Simulation summary

r²SCAN run on W₂AlB (P6₃/mmc) finished: mean Bader charge (W) = 0.10 e, mean Bader charge (Al) = 0.96 e, mean Bader charge (B) = -1.16 e
r2SCAN+rVV10 run on La6As4P (Cmcm) finished: mean Bader charge (La) = 1.49 e, mean Bader charge (As) = -1.76 e, mean Bader charge (P) = -1.88 e
r²SCAN run on La4Co2Ni (I-42d) finished: mean Bader charge (La) = 1.00 e, mean Bader charge (Co) = -1.37 e, mean Bader charge (Ni) = -1.26 e
r2SCAN+rVV10 run on AgXeF₉ (I4/m) finished: mean Bader charge (Ag) = 1.55 e, mean Bader charge (Xe) = 3.40 e, mean Bader charge (F) = -0.55 e
r²SCAN run on GdAsS (Pnma) finished: mean Bader charge (Gd) = 1.84 e, mean Bader charge (As) = -0.53 e, mean Bader charge (S) = -1.30 e
r²SCAN run on Gd₂UO₆ (Immm) finished: mean Bader charge (Gd) = 2.19 e, mean Bader charge (U) = 2.98 e, mean Bader charge (O) = -1.23 e
r²SCAN run on NiPdPtZn (I4̄m2) finished: mean Bader charge (Ni) = 0.35 e, mean Bader charge (Pd) = -0.25 e, mean Bader charge (Pt) = -0.69 e, mean Bader charge (Zn) = 0.59 e
r2SCAN+rVV10 run on Zr₅P₂S₄ (R3̄m) finished: mean Bader charge (Zr) = 1.77 e, mean Bader charge (P) = -1.83 e, mean Bader charge (S) = -1.29 e
r²SCAN run on Ba₂Ru₂Ge₂C (C2/m) finished: mean Bader charge (Ba) = 1.28 e, mean Bader charge (Ru) = -0.30 e, mean Bader charge (Ge) = -0.52 e, mean Bader charge (C) = -0.91 e
r2SCAN+U run on CsMgNpF6 (Imma) finished: mean Bader charge (Cs) = 0.93 e, mean Bader charge (Mg) = 1.79 e, mean Bader charge (Np) = 2.36 e, mean Bader charge (F) = -0.85 e
r²SCAN run on SrAg3Ti4O12 (Im-3) finished: mean Bader charge (Ag) = 1.03 e, mean Bader charge (Sr) = 1.61 e, mean Bader charge (Ti) = 2.35 e, mean Bader charge (O) = -1.18 e
r2SCAN+U+rVV10 run on CdFeI₄ (I4̄) finished: mean Bader charge (Cd) = 0.82 e, mean Bader charge (Fe) = 1.03 e, mean Bader charge (I) = -0.46 e
r²SCAN run on KCoRhSe₃ (P2₁/m) finished: mean Bader charge (K) = 0.82 e, mean Bader charge (Co) = 0.64 e, mean Bader charge (Rh) = 0.35 e, mean Bader charge (Se) = -0.60 e
r²SCAN run on KSn₄(PO₄)₃ (R3c) finished: mean Bader charge (K) = 0.88 e, mean Bader charge (Sn) = 1.45 e, mean Bader charge (P) = 3.88 e, mean Bader charge (O) = -1.53 e
r²SCAN run on AmPd2Au3 (P6/mmm) finished: mean Bader charge (Am) = 1.44 e, mean Bader charge (Pd) = -0.23 e, mean Bader charge (Au) = -0.33 e
r²SCAN run on K₃VO₄·7H₂O (P2₁) finished: mean Bader charge (K) = 0.89 e, mean Bader charge (V) = 2.24 e, mean Bader charge (O) = -1.24 e, mean Bader charge (H) = 0.62 e